{"formula": "infinite-layer CaCuO₂", "xc": "TM", "density of states within about 0.4 eV of the Fermi level [states/eV per atom]": 0.177}
{"formula": "Ba₂SrCa", "sg": "P4/mmm, tetragonal", "case": "Y-for-Sr substitution, 1-in-8 replacement", "xc": "r2SCAN", "density of states within about 0.4 eV of the Fermi level [states/eV per atom]": 1.488}
{"formula": "HfCu₄Zn", "sg": "F-43m, cubic", "case": "neutral Hf-site vacancy, calculated in a cell of 24 atoms", "xc": "r²SCAN+SOC", "density of states within about 0.4 eV of the Fermi level [states/eV per atom]": 0.426}
{"formula": "Mo₂Al", "sg": "P-3m1, trigonal", "xc": "r2SCAN", "density of states within about 0.4 eV of the Fermi level [states/eV per atom]": 0.470}
{"formula": "Sc₄SbTe₄", "sg": "C2/m, monoclinic", "case": "neutral Te-site vacancy (5-fold site), calculated in a cell of 27 atoms", "xc": "HSE06", "density of states within about 0.4 eV of the Fermi level [states/eV per atom]": 0.328}
{"formula": "YScAl₄", "sg": "F-43m, cubic", "xc": "LDA", "density of states within about 0.4 eV of the Fermi level [states/eV per atom]": 0.564}
{"formula": "Ba₂Au₂Al₆Si₃", "sg": "I4mm, tetragonal", "case": "neutral Al-site vacancy (4-fold site), calculated in a cell of 26 atoms", "xc": "r²SCAN+SOC", "density of states within about 0.4 eV of the Fermi level [states/eV per atom]": 0.254}
{"formula": "YFeIrSi₂", "sg": "I-4m2, tetragonal", "case": "Al-for-Fe substitution, 1-in-5 replacement", "xc": "r²SCAN+rVV10", "density of states within about 0.4 eV of the Fermi level [states/eV per atom]": 0.443}
{"formula": "Zr₂Pd₉Ga", "sg": "P4/mmm, tetragonal", "xc": "HSE06", "density of states within about 0.4 eV of the Fermi level [states/eV per atom]": 0.171}
{"formula": "Pt3Pd5", "sg": "R-3m", "case": "Ni substituting for Pd (site 3 of 3), 1 in 20", "xc": "PBEsol", "density of states within about 0.4 eV of the Fermi level [states/eV per atom]": 1.606, "spin polarisation near the Fermi level [%]": -7.56, "net spin moment of the cell [μB]": 4.305, "largest spin moment on one atom [μB]": 0.933}
{"formula": "Ti₂Nb₂GaC₃", "sg": "P6₃/mmc, hexagonal", "case": "Mn-for-Ti substitution, 25% Mn-doped", "xc": "r2SCAN", "density of states within about 0.4 eV of the Fermi level [states/eV per atom]": 0.388, "spin polarisation near the Fermi level [%]": -5.78, "net spin moment of the cell [μB]": 1.757, "largest spin moment on one atom [μB]": 2.171}
{"formula": "ZrMo₂N₃", "sg": "P6₃/mcm, hexagonal", "xc": "mBEEF", "density of states within about 0.4 eV of the Fermi level [states/eV per atom]": 0.456}
{"formula": "rocksalt HfN", "case": "Cl-for-N substitution, 1-in-27 replacement", "xc": "HSE06", "density of states within about 0.4 eV of the Fermi level [states/eV per atom]": 0.281}
{"formula": "K₂MoCl₄Br₂", "sg": "C2/m, monoclinic", "xc": "optPBE-vdW", "density of states within about 0.4 eV of the Fermi level [states/eV per atom]": 0.412, "spin polarisation near the Fermi level [%]": 99.69, "largest spin moment on one atom [μB]": 1.641}
{"formula": "Zr₄CO", "sg": "P2/m, monoclinic", "case": "neutral C interstitial, calculated in a cell of 24 atoms", "xc": "r2SCAN", "density of states within about 0.4 eV of the Fermi level [states/eV per atom]": 0.550}
{"formula": "AgInS₂", "sg": "Pmn2₁, orthorhombic", "xc": "PBEsol", "density of states within about 0.4 eV of the Fermi level [states/eV per atom]": 0.080}